a-InGaZnO4 at a low density of 5.53 g/cm³, O atom (neighbours Ga at 1.88 Å (which has 4 O), In at 2.12 Å (5 O), In at 2.20 Å (6 O); 3.09 Å from the defect) at an O vacancy holding one H (charge -1; as H on metal; the missing O was bonded to 1 In and 2 Ga; nearest metals Ga at 1.6 Å, In at 2.3 Å, Ga at 2.6 Å, Zn at 3.5 Å and Ga at 3.5 Å); r2SCAN meta-GGA (remark: not checked against measurements; a learned potential made the glass; metals trap two of the electrons, and in HSE06 such forms are almost never as stable as charge +1; includes a lasting rearrangement of the glass; without the cell's charged background, about 0.2 eV higher per unit of positive charge; with the core hole its sign may differ); initial-state O 1s core-level shift (CLS) from the mean O binding energy in the defect-free film: -0.14 eV; O 1s binding energy shift in the initial-state approximation, relative to the same atom without the defect: -0.47 eV
amorphous In-Ga oxide (In:Ga = 1:5), O atom (bonded to 1 In and 2 Ga; 3.17 Å from the defect) at an O vacancy (charge 0; the missing O was bonded to 3 Ga; nearest metals Ga at 1.5 Å, Ga at 1.8 Å, Ga at 2.1 Å, Ga at 3.2 Å and Ga at 3.5 Å); r2SCAN meta-GGA (remark: not checked against measurements; a learned potential made the glass; with the core hole its sign may differ); initial-state O 1s core-level shift (CLS) from the mean O binding energy in the defect-free film: -0.17 eV; O 1s binding energy shift in the initial-state approximation, relative to the same atom without the defect: -0.15 eV
amorphous In-Ga-Zn oxide (In:Ga:Zn = 3:1:2), O atom (bonded to 3 In and 1 Zn; 3.65 Å from the defect) at an O vacancy (charge +2; the missing O was bonded to 1 In and 2 Zn; nearest metals Zn at 2.2 Å, In at 2.6 Å, Zn at 2.9 Å, Zn at 3.2 Å and In at 3.2 Å); r2SCAN meta-GGA (remark: not checked against measurements; a learned potential made the glass; without the cell's charged background, about 0.2 eV higher per unit of positive charge; with the core hole its sign may differ); initial-state O 1s core-level shift (CLS) from the mean O binding energy in the defect-free film: -0.19 eV; O 1s binding energy shift in the initial-state approximation, relative to the same atom without the defect: -0.11 eV
amorphous indium gallium oxide with an atomic In:Ga ratio of 1:1, O atom (bonded to 1 In and 2 Ga; 3.03 Å from the defect) at an O vacancy holding two H (charge +2; as one H on metal and a hydroxyl; the missing O was bonded to 1 In and 2 Ga; nearest metals Ga at 1.6 Å, In at 2.1 Å, Ga at 2.7 Å, Ga at 3.0 Å and In at 3.2 Å); r2SCAN meta-GGA (remark: not checked against measurements; a learned potential made the glass; without the cell's charged background, about 0.2 eV higher per unit of positive charge; with the core hole its sign may differ); initial-state O 1s core-level shift (CLS) from the mean O binding energy in the defect-free film: 0.17 eV; O 1s binding energy shift in the initial-state approximation, relative to the same atom without the defect: 0.01 eV
amorphous indium gallium oxide with an atomic In:Ga ratio of 1:2, O atom (neighbours Ga at 1.80 Å (which has 4 O), Ga at 1.97 Å (5 O), In at 2.16 Å (6 O), In at 2.30 Å (5 O); 2.64 Å from the defect) at interstitial H (charge -1; as H on metal; nearest metals In at 1.9 Å, In at 1.9 Å, Ga at 2.7 Å, Ga at 2.8 Å and Ga at 3.3 Å); r2SCAN meta-GGA (remark: not checked against measurements; a learned potential made the glass; usually not the lowest form at this charge; without the cell's charged background, about 0.2 eV higher per unit of positive charge; with the core hole its sign may differ); initial-state O 1s core-level shift (CLS) from the mean O binding energy in the defect-free film: 0.42 eV; O 1s binding energy shift in the initial-state approximation, relative to the same atom without the defect: 0.53 eV
amorphous In-Ga-Zn oxide (In:Ga:Zn = 2:1:2), O atom (bonded to 2 In and 1 Zn; 2.85 Å from the defect) at an O vacancy holding one H (charge +1; as H on metal; the missing O was bonded to 3 In and 1 Zn; nearest metals Zn at 1.8 Å, In at 2.2 Å, In at 2.4 Å, In at 2.6 Å and In at 3.2 Å); r2SCAN meta-GGA (remark: not checked against measurements; a learned potential made the glass; without the cell's charged background, about 0.2 eV higher per unit of positive charge; with the core hole its sign may differ); initial-state O 1s core-level shift (CLS) from the mean O binding energy in the defect-free film: -0.56 eV; O 1s binding energy shift in the initial-state approximation, relative to the same atom without the defect: 0.25 eV
amorphous In-Ga-Zn-O (In:Ga:Zn = 1:2:1), O atom (bonded to 2 In and 1 Ga; 3.16 Å from the defect) at interstitial H (charge +1; as a hydroxyl; nearest metals Ga at 2.4 Å, Zn at 2.7 Å, In at 2.7 Å, Ga at 2.8 Å and In at 3.0 Å); r2SCAN meta-GGA (remark: not checked against measurements; a learned potential made the glass; without the cell's charged background, about 0.2 eV higher per unit of positive charge; with the core hole its sign may differ); initial-state O 1s core-level shift (CLS) from the mean O binding energy in the defect-free film: -0.25 eV; O 1s binding energy shift in the initial-state approximation, relative to the same atom without the defect: 0.05 eV
amorphous In-Ga-Zn oxide (In:Ga:Zn = 2:2:1), O atom (bonded to 1 In and 2 Ga; 3.85 Å from the defect) at interstitial H (charge +1; as a hydroxyl; nearest metals Ga at 2.2 Å, Ga at 2.5 Å, Ga at 2.7 Å, In at 2.8 Å and Ga at 3.3 Å); r2SCAN meta-GGA (remark: not checked against measurements; a learned potential made the glass; without the cell's charged background, about 0.2 eV higher per unit of positive charge; with the core hole its sign may differ); initial-state O 1s core-level shift (CLS) from the mean O binding energy in the defect-free film: 0.18 eV; O 1s binding energy shift in the initial-state approximation, relative to the same atom without the defect: 0.31 eV
amorphous In-Ga-Zn-O (In:Ga:Zn = 3:1:1), O atom (bonded to 3 In; to 4 In without the defect; 3.29 Å from the defect) at an O vacancy holding two H (charge 0; as two H on metals; the missing O was bonded to 3 In and 1 Ga; nearest metals Ga at 1.8 Å, In at 2.3 Å, In at 2.7 Å, In at 2.7 Å and In at 3.4 Å); r2SCAN meta-GGA (remark: not checked against measurements; a learned potential made the glass; with the core hole its sign may differ); initial-state O 1s core-level shift (CLS) from the mean O binding energy in the defect-free film: -0.37 eV; O 1s binding energy shift in the initial-state approximation, relative to the same atom without the defect: -0.35 eV
amorphous In-Ga-Zn-O (In:Ga:Zn = 1:1:2), O atom (bonded to 1 Ga and 3 Zn; to 1 Ga and 2 Zn without the defect; 2.58 Å from the defect) at an O vacancy holding two H (charge 0; as two H on metals; the missing O was bonded to 1 In, 1 Ga and 2 Zn; nearest metals In at 1.9 Å, Zn at 2.4 Å, Zn at 2.4 Å, Ga at 2.7 Å and Zn at 3.4 Å); r2SCAN meta-GGA (remark: not checked against measurements; a learned potential made the glass; includes a lasting rearrangement of the glass; with the core hole its sign may differ); initial-state O 1s core-level shift (CLS) from the mean O binding energy in the defect-free film: 0.34 eV; O 1s binding energy shift in the initial-state approximation, relative to the same atom without the defect: 0.42 eV
amorphous In-Ga-Zn oxide (In:Ga:Zn = 1:3:2), O atom (neighbours Zn at 1.87 Å (which has 4 O), Zn at 1.97 Å (4 O), In at 2.03 Å (5 O); 3.18 Å from the defect) at an O vacancy (charge +2; the missing O was bonded to 2 In and 2 Zn; nearest metals In at 2.0 Å, In at 2.2 Å, Zn at 2.7 Å, Zn at 3.2 Å and Zn at 3.7 Å); r2SCAN meta-GGA (remark: not checked against measurements; a learned potential made the glass; without the cell's charged background, about 0.2 eV higher per unit of positive charge; with the core hole its sign may differ); initial-state O 1s core-level shift (CLS) from the mean O binding energy in the defect-free film: -0.44 eV; O 1s binding energy shift in the initial-state approximation, relative to the same atom without the defect: -0.53 eV
amorphous In-Ga-Zn-O (In:Ga:Zn = 5:1:3), O atom (bonded to 2 In and 2 Zn; 3.36 Å from the defect) at an O vacancy holding one H (charge +1; as H on metal; the missing O was bonded to 3 In and 1 Zn; nearest metals Zn at 1.6 Å, In at 2.1 Å, In at 2.6 Å, Zn at 3.0 Å and In at 3.0 Å); r2SCAN meta-GGA (remark: not checked against measurements; a learned potential made the glass; without the cell's charged background, about 0.2 eV higher per unit of positive charge; with the core hole its sign may differ); initial-state O 1s core-level shift (CLS) from the mean O binding energy in the defect-free film: 0.05 eV; O 1s binding energy shift in the initial-state approximation, relative to the same atom without the defect: -0.02 eV
amorphous In-Ga-Zn-O (In:Ga:Zn = 2:1:1), O atom (bonded to 4 In; 3.64 Å from the defect) at an O vacancy (charge 0; the missing O was bonded to 1 In and 2 Ga; nearest metals Ga at 1.6 Å, Ga at 1.6 Å, In at 2.1 Å, Zn at 3.2 Å and In at 3.2 Å); r2SCAN meta-GGA (remark: not checked against measurements; a learned potential made the glass; with the core hole its sign may differ); initial-state O 1s core-level shift (CLS) from the mean O binding energy in the defect-free film: 0.05 eV; O 1s binding energy shift in the initial-state approximation, relative to the same atom without the defect: -0.03 eV
amorphous indium zinc oxide with an atomic In:Zn ratio of 1:2, O atom (bonded to 3 In and 1 Zn; 3.79 Å from the defect) at an O vacancy (charge 0; the missing O was bonded to 3 In and 1 Zn; nearest metals In at 1.2 Å, Zn at 2.1 Å, In at 2.3 Å, In at 3.1 Å and In at 3.2 Å); r2SCAN meta-GGA (remark: not checked against measurements; a learned potential made the glass; the structure isn't a minimum in HSE06; with the core hole its sign may differ); initial-state O 1s core-level shift (CLS) from the mean O binding energy in the defect-free film: -0.18 eV; O 1s binding energy shift in the initial-state approximation, relative to the same atom without the defect: 0.02 eV
amorphous indium zinc oxide with an atomic In:Zn ratio of 1:3, O atom (bonded to 1 In and 3 Zn; 3.78 Å from the defect) at an O vacancy holding one H (charge +1; as H on metal; the missing O was bonded to 3 In and 1 Zn; nearest metals Zn at 2.0 Å, In at 2.1 Å, In at 2.2 Å, In at 2.7 Å and Zn at 2.8 Å); r2SCAN meta-GGA (remark: not checked against measurements; a learned potential made the glass; without the cell's charged background, about 0.2 eV higher per unit of positive charge; with the core hole its sign may differ); initial-state O 1s core-level shift (CLS) from the mean O binding energy in the defect-free film: 0.30 eV; O 1s binding energy shift in the initial-state approximation, relative to the same atom without the defect: 0.12 eV
amorphous gallium zinc oxide with an atomic Ga:Zn ratio of 1:5, O atom (bonded to 1 Ga and 3 Zn; 3.94 Å from the defect) at interstitial H (charge +1; as a hydroxyl; nearest metals Zn at 2.3 Å, Zn at 2.4 Å, Zn at 2.5 Å, Zn at 2.7 Å and Zn at 2.7 Å); r2SCAN meta-GGA (remark: not checked against measurements; a learned potential made the glass; includes a lasting rearrangement of the glass; without the cell's charged background, about 0.2 eV higher per unit of positive charge; with the core hole its sign may differ); initial-state O 1s core-level shift (CLS) from the mean O binding energy in the defect-free film: 0.37 eV; O 1s binding energy shift in the initial-state approximation, relative to the same atom without the defect: -0.11 eV
amorphous indium zinc oxide with an atomic In:Zn ratio of 1:5, O atom (bonded to 1 In and 3 Zn; 3.59 Å from the defect) at interstitial H (charge +1; as a hydroxyl; nearest metals Zn at 2.4 Å, In at 2.8 Å, Zn at 2.8 Å, Zn at 2.8 Å and In at 2.9 Å); r2SCAN meta-GGA (remark: not checked against measurements; a learned potential made the glass; includes a lasting rearrangement of the glass; without the cell's charged background, about 0.2 eV higher per unit of positive charge; with the core hole its sign may differ); initial-state O 1s core-level shift (CLS) from the mean O binding energy in the defect-free film: -0.39 eV; O 1s binding energy shift in the initial-state approximation, relative to the same atom without the defect: -0.16 eV
amorphous indium zinc oxide with an atomic In:Zn ratio of 5:1, O atom (bonded to 4 In; 2.52 Å from the defect) at an O vacancy holding two H (charge 0; as two H on metals; the missing O was bonded to 3 In; nearest metals In at 2.0 Å, In at 2.1 Å, In at 2.3 Å, In at 2.8 Å and In at 3.3 Å); r2SCAN meta-GGA (remark: not checked against measurements; a learned potential made the glass; with the core hole its sign may differ); initial-state O 1s core-level shift (CLS) from the mean O binding energy in the defect-free film: 0.01 eV; O 1s binding energy shift in the initial-state approximation, relative to the same atom without the defect: 0.11 eV